Computed values

When an O atom (bonded to 3 Al at 1.76 to 2.04 Å; 2.1 Å from the defect's centre; 3.1 Å into the amorphous Al2O3 from the interface at the Ga face (0001) of Al0.25Ga0.75N) at an O vacancy (charge +2; 3.6 Å into the amorphous Al2O3 from the interface at the Ga face (0001) of Al0.25Ga0.75N) in a stack of Al2O3/Al0.25Ga0.75N(0001) interface is calculated with HSE06 ΔSCF (remark: atoms' shifts narrowly missed their lab check; one small model of the interface; the glass has partly ordered; includes a wider rearrangement of the stack), the O 1s core-level shift with respect to the mean binding energy in the interior of a-Al2O3 without the defect is 0.45 eV. When an O atom (bonded to 3 Zr at 1.98 to 2.24 Å; 0.8 Å from the defect's centre; 1.5 Å into the amorphous ZrO2 from the interface) at an O vacancy (charge +2; 1.9 Å into the amorphous ZrO2 from the interface) in a stack of a-ZrO2-coated a-Al2O3 is calculated with PBEsol ΔSCF on HSE06 geometries (remark: atoms' shifts narrowly missed their lab check; one small model of the interface; includes a wider rearrangement of the stack; atoms move off their sites; the defect has rebonded away from its first site), the ΔBE (O 1s, same atom, with defect minus without) is 0.68 eV, the initial-state component of the O 1s CLS vs. the same atom in the defect-free cell is 0.56 eV and the O 1s ΔBE, final-state part (with defect minus without, same atom) is 0.12 eV. When an O atom (neighbours Ga at 1.84 Å (which has 4 O), Ga at 1.88 Å (5 O), Zn at 1.94 Å (5 O); 2.48 Å from the defect) at interstitial H (charge -1; as H on metal; nearest metals Ga at 1.7 Å, Ga at 1.8 Å, Ga at 2.7 Å, Ga at 2.9 Å and Zn at 3.2 Å) in amorphous InGaZnO_x (In/Ga/Zn molar ratio 1/4/1) is calculated with r2SCAN ΔSCF (remark: not checked against measurements; a learned potential made the glass; usually not the lowest form at this charge; without the cell's charged background, about 0.2 eV higher per unit of positive charge), the O 1s binding energy relative to the average for oxygen in the defect-free film is -1.10 eV. When an O atom (bonded to 1 Si at 1.61 Å and 2 Al at 1.83 to 1.97 Å; bonded to the added Si; 3.8 Å into the amorphous Al2O3 from the electrode's outer plane) at Si on Al's site (3.1 Å into the amorphous Al2O3 from the electrode's outer plane) in a stack of W(110)/amorphous Al2O3/W(110) with an excess of 6.2 O atoms nm⁻² is calculated with PBEsol ΔSCF on r2SCAN geometries (remark: atoms' shifts narrowly missed their lab check; one small model of the interface; the stack has a lower, rebuilt form; includes a wider rearrangement of the stack; the shift's zero is unsure by a few tenths of an eV), the E_B(O 1s) − ⟨E_B⟩(O 1s in defect-free amorphous Al2O3, 3–5.5 Å from the metal) is 0.79 eV, the initial-state contribution to the O 1s core-level shift relative to the average line 3 to 5.5 Å from the metal in defect-free amorphous Al2O3 is 0.66 eV and the final-state (screening) contribution to the O 1s binding-energy shift with respect to the mean peak position 3–5.5 Å from the metal in amorphous Al2O3 without the defect is 0.13 eV. We ran PBEsol ΔSCF on r2SCAN+rVV10 geometries on an O atom (in C4H13HfN2O; bonded to H and Hf, and to Zr of the surface) of the adsorbed product of the step O-Hf(NMe2)3* + H2O → O-Hf(NMe2)2(OH)* + HNMe2 (earlier: Hf(NMe2)4 binds at O-H and loses NMe2 as HNMe2) on hydroxylated monoclinic ZrO2(001) surface (7.5 bridging OH/nm²) (surface coverage 0.93 nm⁻²) (remark: not checked against measurements; the product may have lower forms) and found that its O 1s CLS relative to O coordinated to 2 H in an isolated H2O molecule is -3.19 eV. We ran r2SCAN ΔSCF on r2SCAN+rVV10 geometries on an O atom (in C6H15O3Si; bonded to C and Si, and to Hf of the surface) of reacted Si(OEt)4 (split into C6H15O3Si (on Hf and O) and C2H5O (on Hf)) on fluorinated m-HfO2(001) with 7.6 bridging F/nm² (surface coverage 0.95 nm⁻²) (remark: not checked against measurements; one of several forms of this termination; the surface is metastable, as it has a lower form; other products may be lower) and found that its O 1s binding energy minus that of O attached to C and Si in gas-phase Si(OC2H5)4 is 1.05 eV, its initial-state part of the O 1s shift (relative to O bonded to C and Si in gaseous Si(OEt)4) is 2.44 eV and its final-state (screening) part of the O 1s shift (relative to O bonded to C and Si in gaseous Si(OEt)4) is -1.39 eV. When an O atom (bonded to 1 Ti at 1.97 Å and 2 Zr at 2.09 to 2.10 Å; 0.4 Å from the defect's centre; 2.0 Å into the amorphous ZrO2 from the electrode's outer plane) at an O vacancy (2.0 Å into the amorphous ZrO2 from the electrode's outer plane) in a stack of TiN(001)–amorphous ZrO2–TiN(001) junction with O added at an areal density of 5.2 nm⁻² is calculated with r2SCAN ΔSCF (remark: atoms' shifts narrowly missed their lab check; one small model of the interface; includes a wider rearrangement of the stack; atoms move off their sites; the defect has rebonded away from its first site; the shift's zero is unsure by a few tenths of an eV), the E_B(O 1s) − ⟨E_B⟩(O 1s in defect-free amorphous ZrO2, 3–5.5 Å from the metal) is 0.43 eV. We ran HSE06 ΔSCF on an O atom (bonded to 2 Si at 1.55 to 1.68 Å with an angle of 146°; 2.4 Å from the defect's centre; 6.4 Å into the amorphous SiO2 from the other interface) at an O vacancy (charge +2; 5.9 Å into the amorphous SiO2 from the interface) in a stack of a-Al2O3-coated a-SiO2 (remark: atoms' shifts narrowly missed their lab check; one small model of the interface) and found that its ΔBE (O 1s, same atom, with defect minus without) is 3.35 eV. We ran LAK ΔSCF on r2SCAN geometries on an O atom (neighbours Ga at 1.81 Å (which has 4 O), Ga at 1.89 Å (5 O), Ga at 2.00 Å (4 O); 2.4 Å from the defect) at an O vacancy with one H 4.1 Å away (charge +1; as H on metal; the missing O was bonded to 3 Ga; the metals nearest to the vacant site are Ga at 2.2 Å, Ga at 2.6 Å, Ga at 2.9 Å, Ga at 3.1 Å and Ga at 3.1 Å) in a-InGaO (In:Ga = 1:5) (remark: not checked against measurements; a learned potential made the glass; without the cell's charged background, about 0.2 eV higher per unit of positive charge) and found that its O 1s binding energy relative to the average for oxygen in the defect-free film is -0.22 eV. When vanadium replacing lanthanum in hexagonal La2O3 (space group No. 164) (charge +2, atom: O with 5 La at 2.40 to 2.85 Å, 3.6 Å from the defect) is calculated with r2SCAN ΔSCF (remark: such values missed their lab check), the O 1s core-level shift relative to the same site in the perfect crystal is -0.11 eV, the ΔE_B(O 1s) relative to the perfect-crystal O site average is -0.37 eV, the initial-state term of ΔE_B(O 1s) (defective minus perfect crystal, same site) is -0.17 eV and the ΔE_B(O 1s) due to final-state effects (vs. the same site in the pristine host) is 0.06 eV. We ran LAK ΔSCF on r2SCAN geometries on an O atom (neighbours Ga at 1.80 Å (which has 4 O), Ga at 1.91 Å (5 O), Ga at 1.96 Å (4 O); 2.47 Å from the defect) at an O vacancy holding two H (charge 0; as two H on metals; the missing O was bonded to 2 Ga and 1 Zn; nearest metals Ga at 1.7 Å, Zn at 1.8 Å, Ga at 2.1 Å, Ga at 3.0 Å and Ga at 3.3 Å) in a-GaZnO (Ga:Zn = 2:1) (remark: not checked against measurements; a learned potential made the glass) and found that its O 1s binding energy relative to the average for oxygen in the defect-free film is -0.16 eV. We ran r2SCAN ΔSCF on an O atom (neighbours Zn at 1.93 Å (which has 4 O), Zn at 1.98 Å (4 O), Zn at 2.00 Å (4 O), In at 2.35 Å (5 O); 3.05 Å from the defect) at an O vacancy holding one H (charge +1; as H on metal; the missing O was bonded to 3 In and 1 Zn; nearest metals Zn at 1.9 Å, In at 2.1 Å, In at 2.2 Å, In at 2.8 Å and Zn at 3.0 Å) in amorphous In-Ga-Zn oxide (In:Ga:Zn = 5:1:3) (remark: not checked against measurements; a learned potential made the glass; without the cell's charged background, about 0.2 eV higher per unit of positive charge) and found that its O 1s binding energy relative to the average for oxygen in the defect-free film is -0.32 eV. When an O atom (bonded to 1 H at 1.03 Å, 1 Si at 1.63 Å and 1 Hf at 2.17 Å; bonded to the added H; 0.8 Å into the amorphous SiO2 from the interface) at interstitial H (charge +1; 0.6 Å into the amorphous SiO2 from the interface) in a stack of (001)-oriented monoclinic HfO2 on amorphous SiO2 is calculated with PBEsol ΔSCF on HSE06 geometries (remark: atoms' shifts narrowly missed their lab check; one small model of the interface; includes this model's interface dipole), the shift in the oxygen 1s binding energy from its average in the interior of the monoclinic HfO2 in the structure without the defect is 2.41 eV, the initial-state O 1s binding-energy shift with respect to the mean peak position inside the monoclinic HfO2 without the defect is 1.11 eV and the final-state (screening) contribution to the O 1s binding-energy shift with respect to the mean peak position inside the monoclinic HfO2 without the defect is 1.30 eV. When an O atom (bonded to 4 La at 2.35 to 2.54 Å; 2.4 Å from the defect's centre; 3.1 Å into the amorphous La2O3 from the interface) at an O vacancy (charge +2; 3.5 Å into the amorphous La2O3 from the interface) in a stack of a-La2O3-coated a-HfO2 is calculated with PBEsol ΔSCF on HSE06 geometries (remark: atoms' shifts narrowly missed their lab check; one small model of the interface; includes a wider rearrangement of the stack), the ΔBE (O 1s, same atom, with defect minus without) is 0.07 eV, the initial-state component of the O 1s CLS vs. the same atom in the defect-free cell is 0.12 eV and the O 1s ΔBE, final-state part (with defect minus without, same atom) is -0.05 eV. When an O atom (bonded to 2 Ge at 1.75 to 1.76 Å with an angle of 121°; 2.1 Å from the defect's centre; 0.7 Å into the amorphous GeO2 from the interface) at a Ge dangling bond (backed by two O and one Ge) with added F (charge 0; 1.7 Å into the amorphous GeO2 from the interface) in a stack of GeO2 on Ge(001) (model 2) is calculated with r2SCAN ΔSCF on HSE06 geometries (remark: atoms' shifts narrowly missed their lab check; one small model of the interface), the ΔBE (O 1s, same atom, with defect minus without) is 0.15 eV. When an O atom (neighbours Ga at 1.78 Å (which has 4 O), Ga at 1.86 Å (4 O), Ga at 2.10 Å (5 O); 2.37 Å from the defect) at an O vacancy holding one H (charge +1; as H on metal; the missing O was bonded to 3 Ga; nearest metals Ga at 1.9 Å, Ga at 2.2 Å, Ga at 2.2 Å, Ga at 3.2 Å and Ga at 3.4 Å) in Ga2O3 with an amorphous structure is calculated with LAK ΔSCF on r2SCAN geometries (remark: not checked against measurements; a learned potential made the glass; without the cell's charged background, about 0.2 eV higher per unit of positive charge), the O 1s binding energy relative to the average for oxygen in the defect-free film is 0.25 eV.